Computed values

monoclinic AgIrPt4Al8 in P2/m; DFT-PBEsol; elastic Debye temperature: 354.4 K